Simulation summary

According to r²SCAN+rVV10 on rescaled rev-vdW-DF2 geometries, a ferromagnetic Co(0001) slab with one Mg-for-Co substitution 4.0 Å below the surface (remark: the same calculation in rev-vdW-DF2 missed its lab check on pure metals) has a substitution energy (Mg taken from solid Mg, Co returned to ferromagnetic solid Co) of 1.07 eV. According to HSE06, Na on Ga's site in wurtzite GaN (space group P63mc) (in its lowest form at each charge) (remark: not checked against measurements) has a change in formation energy at a hydrostatic volume change of -1.5% (charge -1, Fermi level at the valence band top) of 158 meV, a change in formation energy at a hydrostatic volume change of +1.5% (charge -1, Fermi level at the valence band top) of -160 meV, a change in formation energy at -2% biaxial strain in the (001) plane (charge -1, Fermi level at the valence band top) of 231 meV, a change in formation energy at +2% biaxial strain in the (001) plane (charge -1, Fermi level at the valence band top) of -448 meV, a change in formation energy at -1% strain under uniaxial stress along [100] in the most favourable orientation (charge -1, Fermi level at the valence band top) of -4 meV and a change in formation energy at +1% strain under uniaxial stress along [100] in the most favourable orientation (charge -1, Fermi level at the valence band top) of -102 meV. At the a collision-limit estimate on ωB97M-V//PBE0-D3(BJ) level, the gas-phase reaction NbFCl4 → NbCl4 + F (remark: not checked against measurements) shows a log10 of an upper bound on the high-pressure rate constant in s⁻¹ (200 °C) of -29.8, a log10 of an upper bound on the high-pressure rate constant in s⁻¹ (300 °C) of -21.6 and a log10 of an upper bound on the high-pressure rate constant in s⁻¹ (400 °C) of -15.9. According to r2SCAN, interstitial H in Si2N2O (space group Cmc21) (net spin 0 μB at charge +1 and 1 μB at charge 0) (remark: a lower electronic state was found; one charge is never the lowest (negative U); such values missed their lab check) has a relaxation energy (charge +1, from the geometry of charge 0) of 4.36 eV. According to ωB97M-V//ωB97X-D3(BJ), the gas-phase ion-pair formation e⁻ + InCl2I → InCl2⁺ + I⁻ + e⁻ (remark: not checked against measurements) has a thermochemical threshold energy at 0 K of 7.73 eV. At the r²SCAN+rVV10 level, the band of the twist of SiH2 bonded to two Si (2 modes per cell) at the reacting site before the step H* + H* → H2(g) (with one atom from each of two neighbouring top atoms that aren't dimerised (SiH-H and SiH-H); each site atom also has an outer H) on (2×1) phase of H-covered Si(001) (supercell cross-section 2.4 nm²) shows a harmonic wavenumber (intensity-weighted mean) of 606 cm-1 and a harmonic wavenumber with D in place of H of 429 cm-1. At the HSE06 level, a Ti_i center in rhombohedral yttrium oxide fluoride (space group R-3m) (remark: a lower state may be missing; less sure for a partly filled d or f shell; a charge may not be stable; the host's gap may be too narrow; this method missed its lab check) shows a transition level above valence band (+4/+3) of 2.18 eV, a transition level below conduction band (+4/+3) of 4.45 eV, a transition level above valence band (+3/+2) of 2.31 eV and a transition level below conduction band (+3/+2) of 4.32 eV. At the optB88-vdW//r²SCAN+rVV10 level, the reaction Hf(NMe2)4 → Hf(NMe2)3* + NMe2* (Hf(NMe2)4 = tetrakis(dimethylamido)hafnium) on clean C54-TiSi2(001) (simulation cell cross-section 1.57 nm²) (remark: not checked against measurements; the slab has a lower form) shows a reaction energy (from the separated reactants to the adsorbed products, with the surface annealed) of -3.39 eV. At the r²SCAN+rVV10 level, vacancy-compensated Sb-doped Pca2₁ Hf0.5Zr0.5O2, Sb on 18.8% of cation sites and vacancies on 4.69% of O sites (σ = 0, single SQS configuration, Hf13Zr13Sb6O61) shows a mean Bader charge of Sb of 1.99 e, a mean Bader charge of Hf of 2.73 e, a mean Bader charge of Zr of 2.68 e and a mean Bader charge of O of -1.35 e. According to r2SCAN, a Mo_i center in tetragonal pentamolybdenum trisilicide (Mo5Si3) (space group I4/mcm) (remark: not checked against measurements; its lowest form is Mo on Si's site plus Si interstitial) has an effective formation energy (stoichiometric crystal at 300 °C) of 5.60 eV and a binding energy (positive if they attract) (Mo on Si's site and Si interstitial) of 0.48 eV. According to optB88-vdW//rev-vdW-DF2, the reaction acac* → CH3C(O)CHC(CH2)O* + H* on Si-terminated PtSi(011) (axes b < a < c) (acac: acetylacetonate) (remark: the same calculation in rev-vdW-DF2 missed its lab check) has an activation barrier from the adsorbed reactant of 0.42 eV. According to HSE06 ΔSCF on r²SCAN+rVV10 geometries, a C atom (in C2F3O2; bonded to 2 O and C) of reacted CF3COOH (split into C2F3O2 (on Hf) and H (on O)) on amorphous HfO2 with 6.7 OH groups/nm² (adsorbed at an areal density of 0.84/nm²) (remark: its lab check passed, but had no case like this; one small patch, and a learned potential made the glass; other products may be lower; less sure, as electrons probably drifted into a level that the hole pulls down) has a core-level C 1s binding energy (from the vacuum level of the adsorbate-free surface, calibrated to one measured line) of 293.92 eV. According to scalar-relativistic ωB97M-V, a pair of neutral P and S atoms in vacuum (different orbitals for different spins, lowest state found) (remark: unlike r2SCAN's) has a net number of unpaired spins (0.5 Å apart) of 1. According to PBEsol, the band of the wag of SiH2 bonded to two Ge (mixed with the bend of SiH bonded to Cl and two Ge; one mode per cell) at the reacting site before the step Cl* + H* → HCl(g) (with both atoms from the first of two neighbouring top atoms that aren't dimerised (SiH-Cl and SiH-H); each site atom also has an outer H) on otherwise H-covered Ge(001)-2×1, with its top layer of Si (2.6 nm² cell) has a harmonic wavenumber of 612 cm-1. At the RPBE//rev-vdW-DF2 level, the reaction Rh(acac)(cod)* + O* → Rh(cyclo[CH2CH2CHCHCH2CHCHCH])(acac)* + OH* on Rh(111) (acac: acetylacetonate, cod: 1,5-cyclooctadiene) shows an activation barrier from the separately adsorbed reactants of 2.07 eV. At the r²SCAN+rVV10 level, the reaction NH2* + EtSH → SEt* + NH3 (EtSH = ethanethiol) on amorphous Si3N4 surface with 4.3 NH2 nm⁻² and 4.3 NH nm⁻² (simulation cell cross-section 1.16 nm²) (remark: its edge-sharing tetrahedra may be unusually reactive; one patch of a glass that a learned potential made; the slab has a lower form) shows a length of the new Si-S bond in the product of 2.15 Å. According to r²SCAN+rVV10, the ligand transfer F* + Si(CH3)4 → CH3* + SiF(CH3)3, which hands CH3 to a top Sc atom (originally bonded to 5 F) on (100) ScF3 at the fivefold site (1.62 nm^2 surface supercell) (remark: this method missed its lab check on barriers) has an activation barrier (from the adsorbed state) of 1.82 eV, a transition-state energy (relative to the separated reactants) of 0.97 eV and a reverse barrier (from the adsorbed products) of 0.88 eV. At the transition-state theory on HSE06-D3(BJ)//r²SCAN+rVV10 level, the reaction Al(CH3)3(g) + H* → Al(CH3)2* + CH4(g) (exchange with a surface group; the two bonds swap partners) at a surface C atom on hydrogen-covered (000-1) surface of 4H-SiC (slab area 0.98 nm² per cell) (remark: not checked against measurements) shows a log10 of the rate of crossing the barrier in s⁻¹ (from the gas at 1 Torr, per free site, 1100 °C) of -3.4, a log10 of the rate of crossing the barrier in s⁻¹ (from the gas at 1 Torr, per free site, 1350 °C) of -2.8, a log10 of the rate of crossing the barrier in s⁻¹ (from the gas at 1 Torr, per free site, 1600 °C) of -2.4, a log10 of the rate constant of crossing the barrier in s⁻¹ (from the adsorbed state, 1100 °C) of 5.9, a log10 of the rate constant of crossing the barrier in s⁻¹ (from the adsorbed state, 1350 °C) of 6.6 and a log10 of the rate constant of crossing the barrier in s⁻¹ (from the adsorbed state, 1600 °C) of 7.2. At the RPBE//r²SCAN+rVV10 level, the reaction O-MoCl2(OH)2* + H2O → O-MoCl(OH)3* + HCl (co-reactant's ligand exchange; following O-H* + MoCl5 → O-MoCl4* + HCl and then O-MoCl4* + H2O → O-MoCl3(OH)* + HCl and then O-MoCl3(OH)* + H2O → O-MoCl2(OH)2* + HCl; the grafted Mo is bonded to one O of the surface) on α-cristobalite SiO2(101) terminated by 4.9 non-geminal single silanol groups per nm² (periodic surface cell, 1.63 nm²) (remark: r2SCAN+rVV10 missed its lab check on barriers; a lower path may exist; other bonds change too) shows an activation barrier (from the adsorbed state) of 0.50 eV, a transition-state energy (relative to the separated reactants) of 0.27 eV, a reverse barrier (from an intermediate) of 0.44 eV and an overall barrier (largest rise from any state to a later one, desorption included) of 0.50 eV. According to r²SCAN+rVV10, a 3-layer stack of BN in Ab Bc Ca stacking (sites labeled bottom to top, uppercase for anions, carriers induced equally by top and bottom gates, Fermi-Dirac occupations at 300 K, frozen geometry) (remark: not checked against measurements) has a share of the carriers on layer 1 from the bottom with 0.3×10¹³ holes per cm² of 0.87, a share of the carriers on layer 2 from the bottom with 0.3×10¹³ holes per cm² of 0.12 and a share of the carriers on layer 3 from the bottom with 0.3×10¹³ holes per cm² of 0.01. According to HSE06 on r²SCAN+rVV10 geometries, Al0.75Sc0.25N:Be,O (layered hexagonal, planarity enforced, Be = 4.17% of cations, O = 4.17% of anions) (σ = 0, single SQS configuration, Al34Sc12Be2N46O2) (remark: not checked against measurements) has a highest filled level relative to the wurtzite phase's (aligned at the anions) of 1.27 eV and a lowest empty level relative to the wurtzite phase's (aligned at the anions) of -0.37 eV. According to rev-vdW-DF2 with HSE06 band edges, interstitial Ni in ZrO2 (space group P42/nmc) (with the pure elements as reservoirs) (remark: a lower state may be missing; not checked against measurements) has a formation energy with Fermi level in mid gap of 2.83 eV and a most stable charge with Fermi level in mid gap of 2 e. According to r²SCAN+rVV10//rev-vdW-DF2, *SiBr2Cl2 → *SiBrCl2 + *Br on NbSi2(10-12) (Si-terminated) (remark: the same calculation in rev-vdW-DF2 missed its lab check) has an activation barrier from the adsorbed reactant of 0.40 eV and an energy of the transition state relative to the gas-phase reactant of -0.08 eV. At the HSE06 ΔSCF level, an Al atom (bonded to 4 O at 1.73 to 1.85 Å; 1.9 Å into the amorphous Al2O3 from the interface) in a stack of Al2O3 on As-terminated GaAs(001) (remark: atoms' shifts narrowly missed their lab check; one small model of the interface; the frozen core made Al's shifts 12% off in test molecules) shows a core-level Al 2p binding-energy shift (relative to the mean line inside the amorphous Al2O3) of -0.36 eV. At the transition-state theory on ωB97M(2)//PBE0-D3(BJ) level, the gas-phase reaction ZrCl3(OiPr) → ZrHCl3 + Me2CO (remark: not checked against measurements; the saddle lies below the separated products; a structure keeps a stray imaginary mode) shows a log10 of the high-pressure rate constant in s⁻¹ (200 °C) of -10.8, a log10 of the high-pressure rate constant in s⁻¹ (300 °C) of -5.7 and a log10 of the high-pressure rate constant in s⁻¹ (400 °C) of -2.1. At the HSE06 on r²SCAN+rVV10 geometries level, an unsupported 6-cation-layer (110) slab cleaved from ferroelectric o-Hf0.5Zr0.5O2 (Pca21) (P ∥ c, alternating Hf/Zr planes, unpassivated) (remark: this method missed its lab check; the k-mesh can miss a band edge) shows an ionisation energy (from the bulk band edge, mean of both faces) of 6.85 eV. At the rev-vdW-DF2 level, the reaction CH2C(CH2)CCH* → CH2C(CH)CCH* + H* on Ru/Si-terminated CsCl-type RuSi(110) shows a C-H distance in the transition state (breaking bond) of 1.71 Å, a magnitude of the transition state's imaginary frequency (rigid slab) of 692 cm-1, a net Bader charge on the adsorbate in the transition state of -1.73 e and a zero-point correction to the forward barrier of -0.15 eV. At the HSE06 on r²SCAN geometries level, slip by 1/3[-12-10] on (10-10) in BeO (space group P63mc) (between atomic planes 1.54 Å apart, under 2% tensile biaxial strain in the plane) (remark: not checked against measurements) shows a unstable stacking fault energy (also relaxed sideways) of 2384 mJ/m². At the HSE06 level, C on O's site in MgO (space group Fm-3m) (charge +3, spin 1/2, about Cs symmetry) (remark: this charge is never the stable one) shows a net spin on all the C atoms of 0.62 electrons, a net spin on all the Mg atoms of 0.10 electrons and a net spin on all the O atoms of 0.28 electrons. According to r²SCAN+rVV10 on r²SCAN geometries, an extra K atom in amorphous silicon oxycarbide with 9% C and no H (Fermi level at mid-gap) (remark: not checked against measurements; the glass is a bond-switching model) has a most stable charge state of 1 e. According to PBEsol (partly with r²SCAN force constants) + T-matrix and Boltzmann transport, a Be_Zn center in B4 zinc monoxide (neutral charge state, defect density 1×10²⁰ cm⁻³) (remark: the same calculation in r2SCAN missed its lab check) has a mean phonon-defect scattering rate (1.5 THz) of 2.1 ns⁻¹, a mean phonon-defect scattering rate (2 THz) of 5.2 ns⁻¹, a mean phonon-defect scattering rate (3 THz) of 30 ns⁻¹ and a mean phonon-defect scattering rate (4 THz) of 44 ns⁻¹. According to a collision-limit estimate on r²SCAN-D4//PBE0-D3(BJ), the gas-phase reaction [Mg(nPr)2]2 → 2 Mg(nPr)2 (remark: not checked against measurements) has a log10 of an upper bound on the high-pressure rate constant in s⁻¹ (200 °C) of 6.0, a log10 of an upper bound on the high-pressure rate constant in s⁻¹ (300 °C) of 8.4 and a log10 of an upper bound on the high-pressure rate constant in s⁻¹ (400 °C) of 10.2.